Simulation summary

Ti3Ta3Ru4Cu2 in P-3m1, neutral Ti vacancy (8-fold site), 36-atom cell, from the pure elements by DFT (r2SCAN) => formation energy 2.5 eV
HfZrTi2N4 in I-4m2, tetragonal, neutral missing Ti atom (site 2 of 2), 32-atom cell, from the pure elements by DFT (PBEsol) => formation energy 3.1 eV
α-Ge3N4, neutral missing Ge atom (site 1 of 2), 28-atom cell, N-rich by BLYP (remark: doubtful: it includes the strain energy of another functional's geometry) => formation energy 7.8 eV
SnGeO4 in P2/c, monoclinic, neutral missing Ge atom, 24-atom cell, from the pure elements by DFT-LDA (remark: doubtful: it includes the strain energy of another functional's geometry) => formation energy 12.5 eV
GaAlP2 in P-4m2, tetragonal, neutral H interstitial, 32-atom cell, from the pure elements by MACE-MPA-0+D3(BJ) (machine-learned potential) => formation energy 1.2 eV
HfPtSe4 in P-3m1, trigonal, neutral Cu interstitial, 24-atom cell, from the pure elements by r²SCAN+rVV10 (remark: doubtful: it includes the strain energy of another functional's geometry) => formation energy 0.7 eV
Ge2SSe in Cm, monoclinic, neutral Ge self-interstitial, 36-atom cell, from the pure elements by MACE-MPA-0 (machine-learned potential) => formation energy 1.3 eV
MgSn2Br6 in P-31m, trigonal, neutral missing Br atom, 27-atom cell, from the pure elements by DFT (PBEsol) => formation energy 2.5 eV
K2TaNbO6 in Fm-3m, neutral O interstitial, 30-atom cell, from the pure elements by DFT (PBE) => formation energy 4.6 eV
MoW3S8 in Imm2, orthorhombic, neutral missing S atom (site 2 of 4), 24-atom cell, from the pure elements by vdW-DF-cx (remark: doubtful: it includes the strain energy of another functional's geometry) => formation energy 3.6 eV
3C-SiC, neutral H interstitial, 54-atom cell, C-rich by DFT (r2SCAN) (remark: doubtful: it includes the strain energy of another functional's geometry) => formation energy 3.0 eV
TiTaWN3 in P3m1, trigonal, neutral W antisite on the Ti site, 24-atom cell, from the pure elements by DFT (r2SCAN) => formation energy 2.6 eV
hexagonal CdTe, neutral missing Te atom, 36-atom cell, Cd-rich by MACE-MPA-0 (machine-learned potential) => formation energy 1.6 eV
Y2TaNbO8 in C2, monoclinic, neutral missing Y atom (site 1 of 2), 24-atom cell, from the pure elements by DFT (r2SCAN) => formation energy 15.7 eV
ScGaAl2O6 in R3, neutral O vacancy (site 2 of 2), 40-atom cell, from the pure elements by SevenNet-0+D3(BJ) (machine-learned potential) => formation energy 7.1 eV
ZnCd3S4 in Cm, neutral S-on-Cd antisite (site 2 of 3), 32-atom cell, from the pure elements by DFT-LDA (remark: doubtful: it includes the strain energy of another functional's geometry) => formation energy 2.9 eV
Sn4Ge7Si in P3m1, trigonal, neutral missing Sn atom (site 2 of 4), 36-atom cell, from the pure elements by MS2 (remark: doubtful: it includes the strain energy of another functional's geometry) => formation energy 2.2 eV
SnSiGeO6 in P1, triclinic, neutral missing O atom (site 5 of 6), 27-atom cell, from the pure elements by DFT (PBE) => formation energy 2.6 eV
LiMnAs in P4/nmm, neutral Li-on-As antisite, 24-atom cell, from the pure elements by SevenNet-0 (machine-learned potential) => formation energy 2.5 eV
Ga2PAs in Pm, monoclinic, neutral missing P atom (site 2 of 3), 24-atom cell, from the pure elements by PET-OMAD-S (machine-learned potential) => formation energy 3.0 eV
YGaSc4N6 in P2/m, neutral N vacancy (site 2 of 4), 24-atom cell, from the pure elements by MACE-MPA-0 (machine-learned potential) => formation energy 3.5 eV
SrAl2Si2 in P-3m1, neutral Al interstitial, 30-atom cell, from the pure elements by DFT (r2SCAN) => formation energy 1.4 eV
InGa5As2Sb4 in P3m1, trigonal, neutral missing As atom (next to 1 Ga and 3 In), 36-atom cell, from the pure elements by PBEsol+D3(BJ) (remark: doubtful: it includes the strain energy of another functional's geometry) => formation energy 2.4 eV
GeBiSb3Te7 in P3m1, neutral Ge-on-Te antisite (site 6 of 7), 36-atom cell, from the pure elements by PET-OMat-S (machine-learned potential) (remark: doubtful: it includes the strain energy of another functional's geometry) => formation energy 1.3 eV
SnSi4C3Ge2 in P3m1, trigonal, neutral missing Ge atom (3-fold site), 30-atom cell, from the pure elements by PET-OMat-S (machine-learned potential) => formation energy -0.5 eV
open-framework Si (Si24), neutral vacancy (site 1 of 3), 60-atom cell, from the pure elements by Stillinger-Weber (force field) => formation energy 3.3 eV
GeSi2O6 in C2, neutral Ge vacancy, 36-atom cell, from the pure elements by r²SCAN+rVV10 (remark: doubtful: it includes the strain energy of another functional's geometry) => formation energy 12.8 eV
ZrSi3O8 in P3, trigonal, neutral missing Si atom (site 3 of 3), 36-atom cell, from the pure elements by DFT (PBE) (remark: doubtful: it includes the strain energy of another functional's geometry) => formation energy 13.3 eV
GaAl5As6 in P3m1, trigonal, neutral missing As atom (site 1 of 6), 36-atom cell, from the pure elements by DFT (PBEsol) => formation energy 3.8 eV
Ge11Si4C in Pm, monoclinic, neutral missing Ge atom (site 7 of 11), 32-atom cell, from the pure elements by DFT (PBEsol) (remark: doubtful: it includes the strain energy of another functional's geometry) => formation energy 2.3 eV
Ti2NbMoN4 in P-3m1, trigonal, neutral missing Mo atom, 32-atom cell, from the pure elements by DFT (r2SCAN) => formation energy 2.5 eV
Na4MnN2S in P4/mmm, neutral Na vacancy (10-fold site), 32-atom cell, from the pure elements by DFT (PBEsol) => formation energy 0.3 eV